Computed values

When YAu2Si2 in I4/mmm is calculated with Meep, on r2SCAN, the contrast of the mask's dense lines is 94.3 % and the mask's difference in best focus between two pitches is 8.8 nm.
When Ba4Sn2Bi5 in I4/mmm is calculated with Meep, on r2SCAN+rVV10, the contrast of the mask's dense lines is 93.6 % and the mask's difference in best focus between two pitches is 15.1 nm.
When Y2ScTe4 in C2/m is calculated with Meep, on r2SCAN, the contrast of the mask's dense lines is 95.9 % and the mask's difference in best focus between two pitches is 6.3 nm.
When La3Bi7 in Cmmm is calculated with Meep, on r2SCAN, the contrast of the mask's dense lines is 92.2 % and the mask's difference in best focus between two pitches is 14.6 nm.
When Y2Au2In in P4/mbm is calculated with Meep, on r2SCAN, the contrast of the mask's dense lines is 95.9 % and the mask's difference in best focus between two pitches is 8.6 nm.
We ran Meep, on r2SCAN+rVV10 on Ni7InAs2 in I4/mmm and found that its contrast of the mask's dense lines is 96.4 % and its mask's difference in best focus between two pitches is 5.9 nm.
We ran Meep, on r2SCAN on LaScPd in P4/nmm and found that its contrast of the mask's dense lines is 92.6 % and its mask's difference in best focus between two pitches is 14.5 nm.
When Co2Ni3 in I4/mmm is calculated with Meep, on r2SCAN, the contrast of the mask's dense lines is 96.3 % and the mask's difference in best focus between two pitches is 6.9 nm.